Computed values

Q: What does DFT-r2SCAN give for the orthorhombic Al2Fe3Si4 (112) surface (Cmcm) (non-spin-polarized)?
A: The surface energy is 2.02 J m⁻².

Task: estimate the DFT-r2SCAN result for the cubic ZnRuNb6 (111) surface (Pm-3).
Answer: surface energy 2.53 J m⁻²

Task: estimate the DFT-r2SCAN result for the monoclinic Ti3Fe7O15 (101) surface (Cc) (remark: may be polar).
Answer: surface energy 1.01 J m⁻²

Q: What does DFT-r2SCAN give for the (112) surface of SrPd2Al9 (I41/amd)?
A: The surface energy is 0.87 J m⁻².

Q: What does r²SCAN+rVV10 give for the (10-14) surface of LiHoS2 (R-3m)?
A: The surface energy is 0.67 J m⁻².

Q: What does DFT-r2SCAN give for the hexagonal NiPrSb (10-12) surface (P63/mmc) (non-spin-polarized)?
A: The surface energy is 0.96 J m⁻².

Q: What does r²SCAN+rVV10 give for the monoclinic Ga3IrY2 (20-1) surface (Cm)?
A: The surface energy is 1.22 J m⁻².

Task: estimate the DFT-r2SCAN result for the (010) surface of Mg7GeSb8F40 (P1).
Answer: surface energy 0.27 J m⁻²

Q: What does DFT-r2SCAN give for the cubic Pt5Se8 (311) surface (F-43m)?
A: The surface energy is 0.59 J m⁻².

Q: What does DFT-r2SCAN give for the tetragonal W4Ta5 (110) surface (I4/mmm)?
A: The surface energy is 2.98 J m⁻².

Q: What does DFT-r2SCAN give for the monoclinic GaCdF5 (10-2) surface (C2/c)?
A: The surface energy is 0.51 J m⁻².

Q: What does DFT-r2SCAN give for the cubic SnZr3O8 (211) surface (P-43m)?
A: The surface energy is 1.39 J m⁻².